First-principles data

At the LDA level, an arsenic-on-selenium substitution (site 1 of 3) in BiAg3Se4 [Pmn21] (1 in 16) (remark: doubtful: it includes the strain energy of another functional's geometry) shows a substitution energy E_sub of 0.6 eV.
According to HSE06, a germanium-on-gallium substitution in Ga2Ti6P [P-62m] (1 in 6) has a substitution energy E_sub of -1.0 eV.
According to HSE06+D3(BJ), an indium-on-silicon substitution in SiS2 (silicon(IV) sulfide) [P21/c] (1 in 12) (remark: doubtful: it includes the strain energy of another functional's geometry) has a substitution energy E_sub of 2.5 eV.
According to HSE06, Sb substituting for Mo in Mo3S4 [R-3] (1 in 12) (remark: doubtful: it includes the strain energy of another functional's geometry) has a substitution energy E_sub of 3.7 eV.
According to PBEsol, a niobium-on-germanium substitution in Cu2GeTe3 (copper germanium telluride) [Cm] (1 in 5) has a substitution energy E_sub of 0.5 eV.
According to PBEsol, an aluminum-on-zinc substitution in ZnBaGe3 [I4mm] (1 in 5) has a substitution energy E_sub of 0.1 eV.
According to HSE06, a phosphorus-on-selenium substitution (site 3 of 3) in Zn2CdSe3 [Cc] (1 in 18) has a substitution energy E_sub of 2.7 eV.
At the PET-OMAD-S (machine-learned potential) level, a germanium-on-copper substitution in infinite-layer CuSrO2 [P4/mmm] (1 in 8) shows a substitution energy E_sub of -1.3 eV.
At the PBEsol level, a platinum-on-rhodium substitution (site 1 of 3) in Rh5La2B4 [Fmmm] (1 in 15) shows a substitution energy E_sub of 0.2 eV.
At the r2SCAN+SOC level, Pd substituting for Nb in Nb2AlC MAX phase [P63/mmc] (1 in 16) shows a substitution energy E_sub of 2.1 eV.
According to PET-OMat-S (machine-learned potential), Sn substituting for Al (site 2 of 2) in InAlO3 [R3] (1 in 8) has a substitution energy E_sub of 4.4 eV.
According to PET-OMat-S (machine-learned potential), a nickel-on-cobalt substitution (next to 8 Co) in GaCo3 [Fm-3m] (1 in 24) has a substitution energy E_sub of -0.1 eV.
At the PBEsol level, a tin-on-lead substitution in CrPbCs2Cl6 [I4/m] (1 in 4) shows a substitution energy E_sub of 0.3 eV.
According to r²SCAN, a manganese-on-ruthenium substitution in NaCl-type ruthenium monohydride (1 in 16) has a substitution energy E_sub of -0.8 eV.
According to SevenNet-0 (machine-learned potential), a sulfur-on-fluorine substitution (6-fold site) in TiRbCs2F6 [I4/m] (1 in 18) has a substitution energy E_sub of 2.3 eV.
At the PBEsol level, an yttrium-on-scandium substitution in GaInScN3 [Cc] (1 in 6) shows a substitution energy E_sub of 0.5 eV.